Calculations on ordered CaAg$_{2}$Sn$_{1.5}$Ge$_{0.5}$Cl$_{8}$ (No. 1) with HSE yield a calculated energy gap of 3.30 eV.
With HSE, we obtain for GdTiNbO6 (Pna21) a calculated energy gap of 5.14 eV.